Simulation summary

A two-dimensional crystal of 1T-hafnium disulfide (number of layers: 1) was studied in DFT-LDA, where its ionization energy equals 6.3 eV.
The (11-20) surface of GaAlN2 (space group P3m1) (6.3 Å film) was studied in GGA-PBE, where its ionization energy equals 5.8 eV.
The (010) surface of γ-Y2Si2O7 (space group P21/c) (16.2 Å film) was studied in HSE06@PBE, where its ionization energy equals 7.7 eV.
Within HSE, a thin film exposing the (001) face of CaBr2 (calcium bromide) (roughly 11 Å in thickness, outermost Ca sites occupied by Sr) is found to have an ionization energy of 6.8 eV.